Calculated properties

- Mo(111)-mediated dissociation MoO((CH₃)₃CN)_ad → Mo((CH₃)₃CN)_ad + O_ad: r2SCAN+rVV10//rev-vdW-DF2 (remark: this method puts whole depositions too far uphill) reaction energy relative to isolated adsorbed species, without coadsorbate interactions 0.71 eV
- bare Ru(0001), reaction HfCp(NMe2)3 → Hf(C5H5)(NMe2)2* + NMe2* (HfCp(NMe2)3 = (cyclopentadienyl)tris(dimethylamido)hafnium) at a full inhibitor layer of acetylacetone (enol) (bound by Hacac → C5H7O2* + ½ H2; 2.5 per nm²), less one molecule per cell,, 1.57 nm² cell: r2SCAN+rVV10 (remark: not checked against measurements) adsorbed-product state energy with respect to the isolated reactants 0.10 eV